At the band alignment in G0W0 (on r2SCAN's bands) level, the (001) surface of Bi2O2Se (I4/mmm) (remark: about 0.8 eV less on a face of like energy) shows a G0W0 barrier min(Φe, Φh) for injection from CdTe of -0.50 eV.